Calculated properties

Within r2SCAN meta-GGA, Sc4Co4Ge7 in I4/mmm is found to have an elastic shear modulus of 87 GPa and a Young's modulus (Y) of 212 GPa.